Computed values

Crystal; Space group; System; Theory; Remark; Result; measured
O3-NaRhO2; R-3m, #166; Pt_Rh center, under +0.75% of biaxial strain in the (0001) plane, 1 in 7; GGA-PBEsol; -; "net μ_spin per cell 0.999 μ_B; maximum site-projected spin moment 0.440 μ_B"; -
rhombohedral Zr2CN; R-3m, #166; (11-20) face, 8.2 Å film; GGA-PBE; -; work function Φ 3.05 eV; -
tetragonal Al2Pd3; I4/mmm, #139; neutral v_Pd center (14-fold site), 25-atom cell, Al-rich; GGA-PBEsol; doubtful: it includes the strain energy of another functional's geometry; defect formation enthalpy ΔH_f 0.57 eV; -
tetragonal LiAg3; I4/mmm, #139; (100) face, 3.9 Å film; PBE+D4; doubtful; mean density of states in a window of roughly ±0.2 eV centred on E_F 0.194 states/eV per atom; -
rhombohedral ordered Hg0.5Zn0.5Se0.5Te0.5; R3m, #160; -; GGA-PBE; -; atomic volume 30.1 Å^3/atom; -
trigonal ordered Ge0.2Si0.8C; P3m1, #156; neutral Ge_Si center (site 4 of 4), 40-atom cell, from the pure elements; PET-OMAD-S (machine-learned potential); -; defect formation enthalpy ΔH_f 1.34 eV; -
orthorhombic ordered Zr0.5Ti0.5AlSb; F222, #22; -; SevenNet-l3i5 (machine-learned potential); -; compression modulus 116 GPa; -
orthorhombic germanium(IV) selenide; Fdd2, #43; (010) face, 10.1 Å film; r²SCAN; -; IP 6.11 eV; -
triclinic YScTa2O8; P1, #1; -; GGA-PBE; -; effective mass of electrons 2.00 m_e; -
trigonal V2NbC3; P-3m1, #164; -; GGA-PBE; -; mean density of states in a window of roughly ±0.4 eV centred on E_F 0.526 states/eV per atom; -
GeBiSbTe4; R3m; Al substituting for Ge, 1 in 4; rev-vdW-DF2; -; substitution energy -0.22 eV; -
tetragonal ordered Zr0.5Ti0.5N; P4/mmm, #123; (110) face, 4.4 Å film; GGA-PBE; -; "mean nearest-neighbour distance 2.122 Å; film thickness t from the outermost nuclear positions 2.265 Å; shortest interatomic distance 2.070 Å"; -
hexagonal indium(II) sulfide; P63/mmc, #194; -; GGA-PBEsol; -; effective mass of electrons 0.13 m_e; InS (orthorhombic, Pnnm): electron mass 0.4 m_e
CdCl2; R-3m; sheet, 1 layer; PBEsol+D3(BJ); -; IP 7.74 eV; -
trigonal stannic oxide; P3221, #154; -; LDA; -; heat of formation -1.47 eV/atom; SnO2 (tetragonal, P42/mnm): formation enthalpy -577.6 kJ/mol, or -1.995 eV/atom (298.15 K)
orthorhombic In2PBr; Pmn21, #31; -; LDA; -; heat of formation -0.39 eV/atom; -
triclinic titanium(III) bromide; P-1, #2; two-dimensional crystal, 2 layers; PBE+D3(BJ); -; maximum site-projected spin moment 0.749 μ_B; -
Ca3Sr; Pm-3m; neutral Sr vacancy, 32-atom cell, Sr-rich; SevenNet-0 (machine-learned potential); -; defect formation enthalpy ΔH_f 0.53 eV; -
cubic Ti4Fe8Sn3C; Pm-3m, #221; -; PET-OMat-S (machine-learned potential); -; compression modulus 190 GPa; -
Co; Fm-3m; (110) surface, 3.7 Å film; LDA; -; E_surf 3.15 J/m^2; Co (Fm-3m): mean surface energy 2.282 J/m² (high temperature, near melting point)
Th8Al15Zn; R-3m; -; r²SCAN; -; mean density of states in a window of roughly ±0.4 eV centred on E_F 0.760 states/eV per atom; -
perovskite barium tin oxide; -; -; TPSS; -; "calculated largest eigenvalue gap in the neighborhood of the Fermi level 1.121 eV; calculated E_gap (HOMO-LUMO) 1.121 eV"; band gap 3.1 eV (perovskite)
Ir3Co7; P3m1; -; SevenNet-l3i5 (machine-learned potential); -; "modulus of rigidity (Hill average) 95.97 GPa; Young's modulus (Voigt–Reuss–Hill average) 252.7 GPa; C11 391.3 GPa; C12 220.3 GPa; C13 124.0 GPa; C33 365.4 GPa"; -
trigonal CdZn5STe5; P3m1, #156; Cu_Cd center, 1 in 4; r²SCAN; -; substitution energy 0.86 eV; -